Calculated properties

According to RPBE//rev-vdW-DF2, the reaction AlH(CH₃)₂* + RuF₅* → AlH(CH₃)₂F* + RuF₄* on the Al-terminated RuAl(100) surface has a transition-state energy relative to the separately adsorbed reactants of 0.62 eV.
According to ωB97M-V//PBE0-D3(BJ), the gas-phase reaction TaCpCl4 → TaCl4 + Cp (remark: not checked against measurements) has a BDE_298 of 274.1 kJ/mol, a reaction Gibbs energy, Δ<sub>r</sub>G, at T = 298 K and p = 1 bar of 205 kJ/mol, a reaction Gibbs energy, Δ<sub>r</sub>G, at T = 500 K and p = 1 bar of 159 kJ/mol and a reaction Gibbs energy, Δ<sub>r</sub>G, at T = 700 K and p = 1 bar of 114 kJ/mol.
At the r2SCAN+rVV10 level, MoCl5 adsorbed on a full inhibitor layer of HCOOH (bound by HCOOH + NH2* → CHO2* + NH3; 4.3 per nm²), less one molecule per cell, on amorphous Si<sub>3</sub>N<sub>4</sub> surface with 4.3 NH<sub>2</sub> nm⁻² and 4.3 NH nm⁻² (supercell area of 1.16 nm²) (remark: one patch of a glass that a learned potential made; the slab has a lower form) shows a shortest distance from the molecule's Cl to the surface's H of 2.50 Å, a shortest Mo–O distance between the molecule and an inhibitor (Mo in the molecule, O in the inhibitor) of 2.18 Å, a precursor Mo height above the top non-hydrogen atom of the undisturbed layer of 1.2 Å and a Bader charge of the adsorbate of -0.11 e.
At the RPBE on rescaled r2SCAN geometries level, a self-supporting film (orientation (111), thickness 1.19 nm) of W (Im-3m, no. 229) (13-layer slab) shows a g(E<sub>F</sub>), electronic density of states per atom at the Fermi level of 0.555 states/(eV atom).